Calculated properties

compound, system, functional, remark, result
clean C54-TiSi2(001), "reaction MoO2Br2 → MoO2* + Br* + Br* (in which further bonds part too), cell footprint 1.57 nm²", optB88-vdW//r2SCAN+rVV10, not checked against measurements; other bonds change too; the slab has a lower form, reaction energy (from the separated reactants to the adsorbed products) -6.08 eV
reaction Mo((CH3)3CN)(N(CH3)2)2* → Mo((CH3)3CN)(N(CH3)2)* + N(CH3)2* on Si-terminated hexagonal MoSi2(10-11), -, optB88-vdW//rev-vdW-DF2, this method puts whole depositions too far uphill, reaction energy (each species adsorbed separately) -0.61 eV
bare TiN(100), "reaction MoCl5 → MoCl4* + Cl* at a full inhibitor layer of thiophene (bound by thiophene → C4H3S* + ½ H2; 3.9 per nm²), 1.78 nm² cell", r2SCAN+rVV10, not checked against measurements, reaction energy (from the separated reactants to the adsorbed products) -1.96 eV
the reaction Cu(iPr-amd)* → Cu* + iPr-amd* on Cu(111), "iPr-amd: N,N'-diisopropylacetamidinate", RPBE//rev-vdW-DF2, this method puts whole depositions too far uphill, reaction energy (each species adsorbed separately) 0.36 eV
LaAlO3 with an amorphous structure, "reaction La-O + NH3 → La-NH2 + H-O of one molecule with one La-O bond, lowest value found among bonds of this type", r2SCAN+rVV10, this method missed its lab check on reaction energies; a learned potential made the glass; the search is unsure in glasses with a metal; the attacked bond doesn't fully break, "reaction energy (from the free gas and the empty glass, negative if favourable) -0.80 eV"
"GaN(0001), with OH on three in four of the top Ga atoms and H2O on the rest", "etch step *Ga + *OH + HCl(g) → *Ga-Cl + H2O(g) (HCl turning OH into H2O), 1.05 nm² cell", rev-vdW-DF2//r2SCAN+rVV10, "not checked against measurements; the polar slab has an unscreened field; the surface is metastable, as it has a lower form", "reaction energy (from the separated reactants to the separated products, at the best site found) -0.57 eV"
the reaction CF* → C* + F* on W(110), -, RPBE//rev-vdW-DF2, not checked against measurements, reaction energy (each species adsorbed separately) -1.05 eV
clean Ru(0001) surface, "reaction Hf(NMe2)4 → C8H23HfN4* + H* (by C-H scission; Hf(NMe2)4 = tetrakis(dimethylamido)hafnium) at a full inhibitor layer of butanethiol (bound by BuSH → C4H9S* + ½ H2; 5.7 per nm²), less one molecule per cell,, cell footprint 1.57 nm²", rev-vdW-DF2//r2SCAN+rVV10, "not checked against measurements; a product has no bond to the surface, and might desorb", reaction energy (from the separated reactants to the adsorbed products) 0.76 eV
decomposition of surface-bound H2 to 2 surface-bound hydrogen atoms on Mo(110) already carrying 3.6 Br per nm², 1.12 nm² of surface per periodic cell, optB88-vdW//rev-vdW-DF2, not checked against measurements, reaction energy (each species adsorbed separately) -0.94 eV
amorphous HfO2 with 6.7 OH per nm², "reaction O-H* + SiMe2(tBu)(NMe2) → O-SiMe2(tBu)* + HNMe2 (SiMe2(tBu)(NMe2) = (tert-butyl)(dimethylamino)dimethylsilane), 1.19 nm² cell", optB88-vdW//r2SCAN+rVV10, not checked against measurements; one patch of a glass that a learned potential made, reaction energy (from the separated reactants to the adsorbed products) -1.50 eV; reaction energy (from the separated reactants to the separated products) -1.03 eV; desorption energy of the gaseous product 0.47 eV
non-crystalline Si3N4 with 4.3 surface NH2 and 4.3 surface NH per square nanometer, "reaction N-H* + SiMe3Cl → N-SiMe3* + HCl (SiMe3Cl = chlorotrimethylsilane), cell footprint 1.16 nm²", rev-vdW-DF2//r2SCAN+rVV10, not checked against measurements; its edge-sharing tetrahedra may be unusually reactive; one patch of a glass that a learned potential made; the adsorbed by-product has given its proton to another atom; the slab has a lower form, reaction energy (from the separated reactants to the adsorbed products) -0.61 eV; desorption energy of the gaseous product 0.75 eV
"monoclinic ZrO2(-111), hydroxylated (4.5 bridging OH per nm²)", "reaction HfCp2Me2 → Hf(C5H5)2Me* + Me* (HfCp2Me2 = bis(cyclopentadienyl)dimethylhafnium), cell footprint 1.33 nm²", optB88-vdW//r2SCAN+rVV10, not checked against measurements, "reaction energy (from the separated reactants to the adsorbed products, with the surface annealed) -1.28 eV"
reaction C2* → 2 C* on Mo/N-terminated β-Mo2N(001), -, RPBE//rev-vdW-DF2, not checked against measurements, reaction energy (each species adsorbed separately) -1.42 eV
Si(110) surface with all other surface sites capped by H, "reaction SiH2Cl* + H* → SiH2* + HCl(g) (elimination from an adsorbed fragment; the group's Cl leaves with the other site's H) at two bonded surface atoms (Ge-SiH2Cl and Ge-H), cell cross-section 1.25 nm² parallel to the surface", HSE06-D3(BJ)//r2SCAN+rVV10, not checked against measurements, "reaction energy (to the separated products, at the best site found) 2.44 eV"
reaction ScCp2* + H* → Sc(Cp)* + CpH* on Al/Sc-terminated Al3Sc(111), -, optB88-vdW//rev-vdW-DF2, this method puts whole depositions too far uphill, reaction energy (each species adsorbed separately) 0.84 eV
SiHCl2(ads) → SiCl2(ads) + H(ads) on the Ir(111) surface, -, RPBE//rev-vdW-DF2, not checked against measurements, reaction energy (each species adsorbed separately) -0.89 eV